stibnite diantimony trisulfide, Hf-on-Sb substitution (Hf<sub>Sb</sub>), on the 4c site with 5 S neighbours at a mean 2.70 Å, with the pure elements as reservoirs by r²SCAN+rVV10 with HSE06 band edges (remark: not checked against measurements) -> formation energy (E<sub>F</sub> = E<sub>g</sub>/2) -3.72 eV, ground-state defect charge for E<sub>F</sub> − E<sub>V</sub> = E<sub>g</sub>/2 1 e
amorphous In-Ga-Zn oxide (In:Ga:Zn = 4:2:3), Ga atom (bonded to 4 O; 2.54 Å from the defect) at an O vacancy (charge +2; the missing O was bonded to 2 In, 1 Ga and 1 Zn; nearest metals In at 2.1 Å, Zn at 2.3 Å, Ga at 2.5 Å, In at 2.7 Å and In at 3.4 Å) by HSE06 on r²SCAN geometries (remark: such values missed their lab check; a learned potential made the glass) -> ⁷¹Ga NMR quadrupolar coupling parameter C_Q -29.5 MHz